formation of HCOO* and H* from HCOOH* on the Rh(111) slab with Cp preadsorbed at a surface density of 1.3 nm⁻², 1.57 nm² cell; harmonic transition-state theory on rev-vdW-DF2 (remark: this method missed its lab check on clean surfaces' barriers; any barrier to entering the layer is left out); decadic logarithm of the reactive sticking coefficient at 300 °C in the absence of blocking by the layer: 0.0
the reaction Ir(C2H4)2(Cp)* → Ir(cyclo[CCHCHCHCH])(C2H4)2* + H* on Ir(111) precovered with 5.0 O per nm², 1.61 nm² cell; harmonic transition-state theory on RPBE//rev-vdW-DF2 (remark: the barrier may be too low, as DFT didn't follow the whole path; no saddle, as the path falls straight to the products; may be too fast, as any rise to the separated fragments isn't counted; the reactant is unbound in this method, so this means little); log10 of the forward rate constant in s⁻¹ at 200 °C: 6.6; log10 of the forward rate constant in s⁻¹ at 300 °C: 7.6; log10 of the forward rate constant in s⁻¹ at 400 °C: 8.3
H/Si(100)-(2×1) at 1 ML coverage (one H on each dimerized Si), band of the rock of CH3 bonded to C (mixed with the motion of the slab's own bonds; skeletal bend at Mo bonded to three N and Si; the 5th highest in wavenumber of 5 such; one mode per cell) at the reacting site after the step Si-H* + Mo(NtBu)2(NMe2)2 → Si-Mo(NtBu)2(NMe2)* + HNMe2, 1.2 nm² cell; r2SCAN+rVV10 (remark: not checked against measurements; the product may have lower forms; less sure, as it couples to atoms that were held); out-of-plane IR intensity per cell: 0.3 km/mol
inward diffusion of H at the Ru(10-11) surface, the most weakly bound atom of an adsorbed layer of 10.6 H atoms/nm² (7 per cell), with the others left on the surface, from its most stable site on the surface to that up to 2.15 Å deep, no tunneling; RPBE + harmonic transition-state theory on rescaled rev-vdW-DF2 geometries and vibrations (remark: not checked against measurements; the saddle leads to a state with another adatom moved); log₁₀(k/s⁻¹) at 200 °C: -0.9; log₁₀(k/s⁻¹) at 300 °C: 1.6; log₁₀(k/s⁻¹) at 400 °C: 3.3
a-In–Ga–Zn–O with cation ratio In:Ga:Zn = 10:1:1, O atom (bonded to 4 In; 3.42 Å from the defect) at interstitial H (charge +1; as a hydroxyl; nearest metals In at 2.6 Å, In at 2.6 Å, Zn at 2.7 Å, In at 2.8 Å and In at 3.3 Å); r2SCAN meta-GGA (remark: not checked against measurements; a learned potential made the glass; without the cell's charged background, about 0.2 eV higher per unit of positive charge; with the core hole its sign may differ); O 1s XPS binding energy shift (initial-state approximation) referenced to the mean of all O sites in the defect-free film: 0.57 eV; O 1s binding energy shift in the initial-state approximation, relative to the same atom without the defect: -0.07 eV
amorphous In-Ga-Zn oxide (In:Ga:Zn = 1:4:1), Ga atom (neighbours O at 1.81, 1.84, 1.88 and 1.98 Å; nearest metal Zn at 2.82 Å; 2.61 Å from the defect) at interstitial H (charge +1; as a hydroxyl; nearest metals Ga at 2.5 Å, Ga at 2.6 Å, Ga at 2.6 Å, Ga at 3.1 Å and Ga at 3.2 Å); HSE06 ΔSCF on r2SCAN geometries (remark: not checked against measurements; a learned potential made the glass; without the cell's charged background, about 0.2 eV higher per unit of positive charge); Ga 2p XPS binding energy shift vs. the mean over Ga atoms in the defect-free film: 0.48 eV
aluminium nitride (AlN), Ti incorporated on the Al sublattice, charge -1, spin 1, about C3v symmetry, nucleus: Al with 4 N at 1.89 to 1.93 Å, 4.73 Å from the atom with the most spin; DD-PBE0 on HSE06 geometries (remark: the isotropic part lacks core polarization); isotropic component of the aluminum-27 hyperfine interaction: -0.79 MHz; axial part b of the aluminum-27 hyperfine interaction (A∥ = A_iso + 2b): 0.06 MHz
hexagonal lanthanum sesquioxide in P-3m1, defect pair of an interstitial H atom and a La vacancy, charge -2, C1 but nearly Cs symmetry, local vibrational mode: the highest of 3, mainly a stretch of O-H; r2SCAN meta-GGA; fraction of the mode's kinetic energy localized on the defect's H atom: 0.94; fractional contribution to the kinetic energy of the mode from one oxygen atom located 0.97 Å from the defect hydrogen: 0.06; inclination to the c axis of the motion of the hydrogen atom in the defect: 73 deg
a-In–Ga–Zn–O with cation ratio In:Ga:Zn = 3:1:1, O atom (bonded to 2 In and 2 Zn at 1.95 to 2.22 Å), defect-free, quenched sample 7; LAK on r2SCAN geometries (remark: such values missed their lab check; a learned potential made the glass; the sign means little, as η is near 1); C_Q (e²qQ/h) of ¹⁷O: -2.27 MHz
amorphous Ga-Zn-O with Ga:Zn = 2:1, O atom (bonded to 3 Ga; 2.88 Å from the defect) at interstitial H (charge -1; as H on metal; nearest metals Ga at 1.6 Å, Ga at 3.3 Å, Ga at 3.4 Å, Ga at 3.5 Å and Ga at 3.5 Å); LAK on r2SCAN geometries (remark: such values missed their lab check; a learned potential made the glass; usually not the lowest form at this charge); C_Q (e²qQ/h) of ¹⁷O: 5.08 MHz
hydroxylated β-Ga2O3(010) surface with 5.8 terminal and 5.8 bridging OH groups per nm², surface O atom (bonded to H and Ga, and to Zr of the adsorbate; accepting an H bond from O; 0.5 Å below the adsorbate-free surface's top heavy atom) beside the adsorbed product of the step O-H* + ZrCp(NMe2)3 → O-Zr(C5H5)(NMe2)2* + HNMe2, coverage 0.73 per nm²; r2SCAN+rVV10 (remark: the product may have lower forms); internuclear distance of the oxygen-hydrogen bond: 0.96 Å; internuclear distance of the oxygen-gallium bond: 2.05 Å; surface–adsorbate O–Zr bond length: 2.29 Å; d(H···A) of the H-bond accepted from O: 1.43 Å
ZrO2(-111) (monoclinic, clean surface), surface Zr atom (bonded to 6 O, and to Cl of the adsorbate; 1.3 Å below the adsorbate-free surface's top heavy atom) beside intact adsorbed AlMe2Cl, coverage 0.75 per nm²; r2SCAN+rVV10; shortest Zr–O bond length: 2.10 Å; longest Zr-O bond distance: 2.22 Å; surface–adsorbate Zr–Cl bond length: 2.72 Å
amorphous Ga-Zn oxide (Ga:Zn = 5:1), Zn atom (neighbours O at 2.01, 2.03, 2.06, 2.15 and 2.38 Å; nearest metal Zn at 2.98 Å), defect-free, quenched sample 6; LAK ΔSCF on r2SCAN geometries (remark: not checked against measurements; a learned potential made the glass); Zn 2p XPS binding energy shift vs. the mean over Zn atoms in the defect-free film: 0.05 eV
4H-carborundum, Os incorporated on the Si sublattice, 4H polytype, charge 0, on the Si site with 4 C at 1.89 to 1.90 Å, atom: C with 3 Si at 1.88 Å and 1 Os at 1.99 Å, 2.0 Å from the defect; r2SCAN ΔSCF (remark: such values missed their lab check); C 1s core-level shift relative to the same site in the perfect crystal: 0.12 eV; C 1s BE shift referenced to the mean over C sites in the pristine host: 0.15 eV; initial-state term of ΔEB(C 1s) (defective minus perfect crystal, same site): 0.38 eV; final-state relaxation contribution to the C 1s BE shift from the perfect-lattice value at the same site: -0.26 eV
Nb2O5 (amorphous), reaction Nb-O + H2S → Nb-SH + H-O of one molecule with one Nb-O bond, at one 2.01 Å bond picked for a low transition state, with the attacked Nb bonded to 5 O, and the leaving O to 2 Nb at an angle of 151° to the bond, at the transition state; r2SCAN+rVV10 (remark: a learned potential made the glass; other bonds change too; the attacked bond doesn't fully break); QTAIM charge of the attacked Nb center: 2.81 e; leaving O Bader charge: -1.13 e; partial charge (Bader) on the molecule's S: -0.32 e; Bader charge on the transferred H atom: 0.37 e
α-cristobalite SiO2(101) with 4.9 single silanols per nm², band of the N-Si stretch of SiH bonded to two N and O (mixed with the symmetric N-C stretch of CH3 bonded to N; one mode per cell) at the reacting site after the step Hf-O-H* + SiH(NMe2)3 → Hf-O-SiH(NMe2)2* + HNMe2 (earlier: HfCl4 binds at O-H and loses Cl as HCl, then H2O replaces the grafted group's Cl with OH, releasing HCl (three times)), 1.6 nm² cell; r2SCAN+rVV10 (remark: such values missed their lab check in r2SCAN+rVV10; the product may have lower forms); harmonic vibrational frequency: 610 cm⁻¹; harmonic freq. (deuterated, H → D): 554 cm⁻¹
amorphous In-Zn-O with In:Zn = 5:1, O atom (bonded to 4 In at 2.14 to 2.27 Å), defect-free, quenched sample 6; LAK on r2SCAN geometries (remark: such values missed their lab check; a learned potential made the glass); C_Q (e²qQ/h) of ¹⁷O: 0.95 MHz
pristine surface of amorphous Al2O3, surface Al atom (bonded to 4 O; 2.4 Å below the adsorbate-free surface's top heavy atom) beside intact adsorbed AlCl3, coverage 0.90 per nm²; r2SCAN on r2SCAN+rVV10 geometries (remark: one small patch, and a learned potential made the glass; partly dissociated, with a bond stretched by over 18%; a bond of the surface opens); Bader atomic charge q(Al) in the electronic ground state: 2.48 e; Bader charge on Al in the core-hole state, including the charge of the hole: 2.94 e
gaseous SnCl3(hfac), name: trichloro(hexafluoroacetylacetonato)tin; G0W0@ωB97X-D3(BJ)//ωB97X-D3(BJ) (remark: not checked against measurements); IE of occupied level 2, numbered from the top with degenerate levels merged: 11.8 eV; IE of occupied level 3, numbered from the top with degenerate levels merged: 12.1 eV; IE of occupied level 4, numbered from the top with degenerate levels merged: 12.2 eV; IE of occupied level 5, numbered from the top with degenerate levels merged: 12.4 eV; IE of occupied level 6, numbered from the top with degenerate levels merged: 12.6 eV; IE of occupied level 7, numbered from the top with degenerate levels merged: 13.2 eV
amorphous Ga-Zn-O with Ga:Zn = 1:5, O atom (bonded to 4 Zn; 3.49 Å from the defect) at an O vacancy (charge +2; the missing O was bonded to 4 Zn; nearest metals Zn at 2.1 Å, Zn at 2.6 Å, Zn at 2.7 Å, Zn at 2.8 Å and Zn at 3.4 Å); HSE06 on r2SCAN geometries (remark: such values missed their lab check; a learned potential made the glass; the sign means little, as η is near 1); C_Q (e²qQ/h) of ¹⁷O: 1.28 MHz
monoclinic indium gallium zinc oxide (InGaZnO4) in P2/m, defect pair of Mg incorporated on the Zn sublattice and Li incorporated on the Zn sublattice, Ga and Zn ordered in rows, charge +1, spin 1, about Cs symmetry, nucleus: Zn with 4 O at 1.96 to 2.04 Å, 2.04 Å from the atom with the most spin, mean of 2 alike; HSE06 hybrid DFT (remark: the isotropic part lacks core polarization); isotropic hyperfine coupling constant of ⁶⁷Zn: -6.63 MHz; axial component (A∥ − A_iso)/2 of the ⁶⁷Zn hyperfine tensor: -0.35 MHz
bare CoSi2(111), ending in a Si-Co-Si trilayer, ordered monolayer of the thiol C12H26S (R-SH → RS* + ½ H2, R = dodecyl), 5.47 molecules per nm², 2 per cell; r2SCAN+rVV10 on rev-vdW-DF2 geometries (remark: not checked against measurements); ΔE_rxn per molecule (vs uncoated surface + gas, negative if favourable): -1.56 eV; substrate workfunction (WF) before SAM deposition: 5.34 eV
otherwise H-terminated diamond (110) surface, reaction NH3(g) → NH2* + H* (dissociative adsorption) at two bonded surface atoms (bare C and bare C), 1.07 nm² cell; transition-state theory on ωB97M-V//r2SCAN+rVV10 (remark: r2SCAN+rVV10 missed its lab check on barriers); lg(r/s⁻¹) per free surface site, gas → TS, 1 Torr, 700 °C: -2.9; lg(r/s⁻¹) per free surface site, gas → TS, 1 Torr, 900 °C: -2.0; lg(r/s⁻¹) per free surface site, gas → TS, 1 Torr, 1100 °C: -1.4
(100) HfF4 with one additional HfF4 unit, reaction Hf* + 4 F* + HNMe2(g) → HfF3(NMe2)(g) + HF(g) at the added Hf atom (originally bonded to 6 F), 1.52 nm² cell; ωB97M-V//r2SCAN+rVV10 (remark: r2SCAN+rVV10 missed its lab check on which materials etch); total reaction energy per atom removed: 3.26 eV